{"compound": "rhombohedral Li4YAs2", "space_group": "R-3m", "method": "r²SCAN, from the Fermi surface", "mean plasma frequency [eV]": 3.16}
{"compound": "tetragonal SmMnSi", "space_group": "P4/nmm", "method": "r²SCAN+rVV10, from the Fermi surface", "mean plasma frequency [eV]": 2.20}
{"compound": "hexagonal Sc2Co3Si", "space_group": "P63/mmc", "method": "r²SCAN, from the Fermi surface", "mean plasma frequency [eV]": 2.14}
{"compound": "tetragonal Sc2IrCd", "space_group": "P4/mmm", "method": "r²SCAN, from the Fermi surface", "mean plasma frequency [eV]": 4.17}
{"compound": "Li6Au3In", "space_group": "P21/m", "method": "r²SCAN, from the Fermi surface", "mean plasma frequency [eV]": 3.64}
{"compound": "cubic LuCu4In", "space_group": "F-43m", "method": "r²SCAN, from the Fermi surface", "mean plasma frequency [eV]": 2.01}
{"compound": "Sc3Ir2", "space_group": "I4/mmm", "method": "r²SCAN+rVV10, from the Fermi surface", "mean plasma frequency [eV]": 3.58}
{"compound": "rock salt GaTe", "method": "r²SCAN+rVV10, from the Fermi surface", "mean plasma frequency [eV]": 7.77}
{"compound": "rhombohedral GeSbTe3", "space_group": "R3m", "method": "r²SCAN+rVV10, from the Fermi surface", "mean plasma frequency [eV]": 3.95}
{"compound": "cubic MgAg2Cd", "space_group": "Fm-3m", "method": "r²SCAN, from the Fermi surface", "mean plasma frequency [eV]": 8.73}
{"compound": "PbNb5Se8", "space_group": "C2/m", "method": "r²SCAN, from the Fermi surface", "mean plasma frequency [eV]": 1.82}
{"compound": "orthorhombic LuPd2Si", "space_group": "Pnma", "method": "r²SCAN, from the Fermi surface", "mean plasma frequency [eV]": 2.66}
{"compound": "hexagonal MgBe2", "space_group": "P6/mmm", "method": "r²SCAN, from the Fermi surface", "mean plasma frequency [eV]": 7.18}
{"compound": "cubic Y3InN", "space_group": "Pm-3m", "method": "r²SCAN, from the Fermi surface", "mean plasma frequency [eV]": 3.13}
{"compound": "orthorhombic YPdAg", "space_group": "Cmcm", "method": "r²SCAN+rVV10, from the Fermi surface", "mean plasma frequency [eV]": 4.27}
{"compound": "trigonal Ge2Sb2S5", "space_group": "P-3m1", "method": "r²SCAN+rVV10, from the Fermi surface", "mean plasma frequency [eV]": 0.83}
{"compound": "trigonal Cu2Al3", "space_group": "P-3m1", "method": "r²SCAN, from the Fermi surface", "mean plasma frequency [eV]": 6.22}
{"compound": "tetragonal FeSn2", "space_group": "I4/mcm", "method": "r²SCAN, from the Fermi surface", "mean plasma frequency [eV]": 2.79}
{"compound": "cubic Li2AgSn", "space_group": "F-43m", "method": "r²SCAN, from the Fermi surface", "mean plasma frequency [eV]": 6.66}
{"compound": "tetragonal TbMn2Ge2", "space_group": "I4/mmm", "method": "r²SCAN, from the Fermi surface", "mean plasma frequency [eV]": 1.74}
{"compound": "Pt3Cu", "space_group": "Cmmm", "method": "r²SCAN, from the Fermi surface", "mean plasma frequency [eV]": 7.41}
{"compound": "Ti2ZnN MAX phase", "method": "r²SCAN, from the Fermi surface", "mean plasma frequency [eV]": 3.62}
{"compound": "orthorhombic Y5Si2Bi2", "space_group": "Cmce", "method": "r²SCAN+rVV10, from the Fermi surface", "mean plasma frequency [eV]": 1.86}
{"compound": "BaMg4Pd", "space_group": "Pmma", "method": "r²SCAN, from the Fermi surface", "mean plasma frequency [eV]": 4.05}